Computed values

- non-crystalline HfO2 with an areal fluorine density of 6.7 atoms nm⁻², reaction F* + aniline → NHPh* + HF, 1.19 nm² periodic slab, gas held at 10 Pa: transition-state theory on r2SCAN+rVV10 (remark: not checked against measurements; one patch of a glass that a learned potential made; the slab has a lower form) Arrhenius activation energy of desorption of the gaseous product (250 °C) 1.15 eV, log10 of the prefactor of desorption of the gaseous product in s⁻¹ (250 °C) 16.0, log10 of the rate constant of desorption of the gaseous product in s⁻¹ (250 °C) 4.9
- methylated a-SiO2 representing SiOCH, with surface densities of 2.8 nm⁻² for Si-CH3 and 1.4 nm⁻² for OH, reaction Ru(tmm)(CO)3 → Ru(tmm)(CO)2* + CO (Ru(tmm)(CO)3 = tricarbonyl(trimethylenemethane)ruthenium) at a full inhibitor layer of HCOOH (bound by HCOOH + OH* → CHO2* + H2O; 1.4 per nm²), less one molecule per cell,, 1.45 nm² periodic slab, gas held at 10 Pa: transition-state theory on ωB97M-V//r2SCAN+rVV10 (remark: not checked against measurements; one patch of a glass that a learned potential made; the slab may have a lower form; with estimated vibrations) Arrhenius activation energy of desorption of the gaseous product (250 °C) 0.22 eV, log10 of the rate constant of desorption of the gaseous product in s⁻¹ (250 °C) 11.9
- amorphous Al2O3 with 7.2 OH per nm², reaction Mo(MeCp)(CO)2(NO) → Mo(MeCp)(CO)(NO)* + CO (Mo(MeCp)(CO)2(NO) = dicarbonyl(methylcyclopentadienyl)(nitrosyl)molybdenum), 1.11 nm² cell, gas at 10 Pa: transition-state theory on optB88-vdW//r2SCAN+rVV10 (remark: not checked against measurements; one patch of a glass that a learned potential made; the slab has a lower form) Arrhenius activation energy of desorption of the gaseous product (250 °C) 0.16 eV, log10 of the rate constant of desorption of the gaseous product in s⁻¹ (250 °C) 12.3
- wurtzite CoO(0001) with 5.7 bridging OH per nm² (a model of cobalt's native oxide), reaction Ru(EtCp)2 → C14H17Ru* + H* (by C-H scission, and then H2O leaves to the gas; Ru(EtCp)2 = bis(ethylcyclopentadienyl)ruthenium) at a full inhibitor layer of acetylacetone (enol) (bound by Hacac + OH* → C5H7O2* + H2O; 2.8 per nm²), less one molecule per cell,, 1.40 nm² cell, gas at 10 Pa: transition-state theory on r2SCAN+rVV10 (remark: not checked against measurements; with estimated vibrations) Arrhenius activation energy of desorption of the gaseous product (250 °C) 0.88 eV, log10 of the prefactor of desorption of the gaseous product in s⁻¹ (250 °C) 17.1, log10 of the rate constant of desorption of the gaseous product in s⁻¹ (250 °C) 8.7